tetragonal TaPdPtNi (#123), 2/2 superlattice by r2SCAN => density 15.61 g/cm³, mean distance to the nearest neighbour 2.711 Å, lattice constant a 3.834 Å, lattice constant c 15.67 Å, mean distance from Pt to its 12 nearest neighbours 2.730 Å, mean distance from Pd to its 12 nearest neighbours 2.731 Å
rhombohedral SnGeSTe (#160) by HSE06 => density 5.500 g/cm³, mean distance to the nearest neighbour 2.767 Å, lattice constant a 4.125 Å, lattice constant c 21.58 Å, mean distance from S to its 6 nearest neighbours 2.897 Å